## ScNbCo$_{2}$Bi$_{2}$ (space group I$\bar{4}$2d, no. 122)
r2SCAN+rVV10, averaged at 300 K results
avg. m$_{h}$*: 1.89 mₑ

## CdSnTeO6 (space group P312)
r2SCAN+rVV10, averaged at 300 K results
avg. m$_{h}$*: 3.44 mₑ

## NaYS$_{2}$ (space group R$\bar{3}$m, no. 166)
r2SCAN, averaged at 300 K results
avg. m$_{h}$*: 1.129 mₑ

## ReAlSi (space group Ibam, no. 72)
r2SCAN+rVV10, averaged at 300 K results
avg. m$_{h}$*: 0.33 mₑ